Compound; Method; Barrier height ΦBn [eV]
Ir(001) on HfSiO4(100) (zircon structure); r²SCAN+rVV10 with HSE06 band edges; 3.13